a Mo adatom on Cu(100) was studied in r²SCAN+rVV10, where its energy change on exchange with a surface atom equals -0.514 eV.